Relaxed structures from a DFT study of atomic Ir adsorbed on Al/Ir-terminated IrAl(110) precovered with 15.6 Al per nm²

They can include metastable forms and reference structures, such as a clean host or a free molecule. Learned potentials proposed many of the starting structures, and made any amorphous part.

A slab (Al48Ir33), relaxed in rev-vdW-DF2 with the first 32 atoms held:
81
Lattice="10.4141 0 0 -3.4714 9.8185 0 0 0 22.5" pbc="T T F"
Ir 0.868 1.227 6
Al 3.471 1.227 6
Ir 6.075 1.227 6
Al 8.678 1.227 6
Al 0 3.682 6
Ir 2.603 3.682 6
Al 5.207 3.682 6
Ir 7.81 3.682 6
Ir -0.868 6.136 6
Al 1.736 6.136 6
Ir 4.339 6.136 6
Al 6.943 6.136 6
Al -1.736 8.591 6
Ir 0.868 8.591 6
Al 3.471 8.591 6
Ir 6.075 8.591 6
Al 0 0 8.126
Ir 2.603 0 8.126
Al 5.207 0 8.126
Ir 7.81 0 8.126
Ir -0.868 2.455 8.126
Al 1.736 2.455 8.126
Ir 4.339 2.455 8.126
Al 6.943 2.455 8.126
Al -1.736 4.909 8.126
Ir 0.868 4.909 8.126
Al 3.471 4.909 8.126
Ir 6.075 4.909 8.126
Ir -2.603 7.364 8.126
Al 0 7.364 8.126
Ir 2.603 7.364 8.126
Al 5.207 7.364 8.126
Ir 6.074 1.222 10.231
Ir 7.807 3.68 10.242
Ir -0.867 6.14 10.242
Ir 4.344 6.128 10.244
Ir 0.872 8.594 10.231
Ir 6.085 8.589 10.244
Ir 0.86 1.237 10.25
Al 3.462 1.234 10.271
Al 8.679 1.234 10.277
Al -0.009 3.689 10.285
Ir 2.592 3.686 10.25
Al 5.196 3.68 10.267
Al 1.73 6.133 10.277
Al 6.937 6.14 10.277
Al -1.738 8.602 10.267
Al 3.475 8.588 10.256
Al 5.185 0.016 12.327
Al 6.908 2.439 12.319
Al 8.626 4.946 12.32
Al 0.003 7.402 12.319
Al 5.202 7.367 12.35
Ir 2.604 0.008 12.44
Al 10.385 0.04 12.357
Al 1.684 2.491 12.356
Ir 4.332 2.451 12.44
Al 3.424 4.923 12.357
Ir 2.633 7.351 12.431
Ir 4.361 9.795 12.431
Ir 9.521 2.493 12.505
Ir 0.823 4.921 12.505
Ir 6.065 4.892 12.467
Ir -2.591 7.379 12.467
Al 8.058 1.464 14.569
Al 2.83 1.68 14.61
Al 6.54 6.421 14.571
Al 1.306 6.643 14.569
Al 2.916 8.983 14.577
Al 6.94 3.795 14.714
Al 4.445 4.028 14.676
Al -0.688 4.168 14.717
Al -1.265 6.919 14.714
Al -2.316 9.194 14.676
Al 5.394 1.61 14.816
Al 0.28 9.106 14.816
Al 0.193 1.775 14.91
Al 1.862 4.136 14.91
Al 3.853 6.594 14.895
Al 5.482 8.897 14.895
Ir 8.101 5.317 16.062

A slab (Al48Ir33), relaxed in rev-vdW-DF2 with the first 32 atoms held:
81
Lattice="10.4141 0 0 -3.4714 9.8185 0 0 0 22.5" pbc="T T F"
Ir 0.868 1.227 6
Al 3.471 1.227 6
Ir 6.075 1.227 6
Al 8.678 1.227 6
Al 0 3.682 6
Ir 2.603 3.682 6
Al 5.207 3.682 6
Ir 7.81 3.682 6
Ir -0.868 6.136 6
Al 1.736 6.136 6
Ir 4.339 6.136 6
Al 6.943 6.136 6
Al -1.736 8.591 6
Ir 0.868 8.591 6
Al 3.471 8.591 6
Ir 6.075 8.591 6
Al 0 0 8.126
Ir 2.603 0 8.126
Al 5.207 0 8.126
Ir 7.81 0 8.126
Ir -0.868 2.455 8.126
Al 1.736 2.455 8.126
Ir 4.339 2.455 8.126
Al 6.943 2.455 8.126
Al -1.736 4.909 8.126
Ir 0.868 4.909 8.126
Al 3.471 4.909 8.126
Ir 6.075 4.909 8.126
Ir -2.603 7.364 8.126
Al 0 7.364 8.126
Ir 2.603 7.364 8.126
Al 5.207 7.364 8.126
Ir 0.861 1.232 10.223
Al 3.477 1.242 10.25
Ir 6.079 1.225 10.247
Ir 2.606 3.688 10.235
Ir 7.81 3.683 10.249
Ir -0.864 6.133 10.247
Al -1.748 8.581 10.25
Ir 0.872 8.588 10.245
Ir 6.07 8.587 10.235
Al 8.672 1.228 10.269
Al -0.003 3.688 10.269
Al 5.208 3.686 10.271
Al 1.73 6.146 10.286
Ir 4.338 6.138 10.25
Al 6.939 6.134 10.271
Al 3.461 8.593 10.286
Al 10.387 0.014 12.328
Al 1.713 2.475 12.328
Al 3.435 4.932 12.348
Al 5.173 7.391 12.348
Ir 2.586 0.013 12.362
Al 5.149 0.025 12.372
Ir -0.856 2.446 12.435
Ir 4.348 2.465 12.444
Al 6.917 2.472 12.355
Al 8.653 4.928 12.355
Al -0.043 7.41 12.372
Ir 7.804 7.352 12.444
Ir 0.881 4.904 12.454
Ir 6.064 4.917 12.466
Ir 2.586 7.376 12.501
Ir 4.348 9.808 12.454
Al 3.001 1.424 14.492
Al -2.078 8.969 14.492
Al 8.147 1.656 14.615
Al -0.581 4.04 14.615
Al 4.59 4.093 14.635
Al 1.037 6.43 14.61
Al 6.349 6.581 14.635
Al 2.962 9.152 14.61
Al 0.326 1.61 14.825
Al 1.97 3.901 14.834
Al 7.183 4.126 14.841
Al 3.724 6.571 14.779
Al 5.656 9.115 14.834
Al 5.533 1.768 14.908
Al -1.558 6.467 14.908
Al 0.295 8.995 15.727
Ir 2.199 7.65 16.278
